Computed values

Task: estimate the GGA-PBEsol result for ZrTaIr2Si2 (Pmn2_1).
Answer: mean density of states in a window of roughly ±0.4 eV centred on EF 0.472 states/eV per atom

Task: estimate the PBE+D3(BJ) result for the (001) surface plane of NaCl-type SrS (thickness t = 9.0 Å).
Answer: conduction band minimum below the vacuum level 1.6 eV